[optB88-vdW on rev-vdW-DF2 geometries] clean nickel (111) surface, ordered monolayer of the carboxylic acid C12H24O2 (R-COOH → RCOO* + ½ H2, R = undecyl), areal density 5.5 nm⁻², 2-molecule supercell (remark: not checked against measurements; uncertain by about 0.2 μB): change in spin moment of the ferromagnetic slab upon adsorption = 0.1 μB per molecule
[optB88-vdW on rev-vdW-DF2 geometries] clean cobalt (0001) surface, ordered monolayer of the phosphonic acid C18H39O3P (R-PO(OH)2 → RPO3* + H2, R = octadecyl), areal density 4.76 nm⁻², 1-molecule supercell (remark: not checked against measurements; uncertain by about 0.2 μB): change in spin moment of the ferromagnetic slab upon adsorption = 0.6 μB per molecule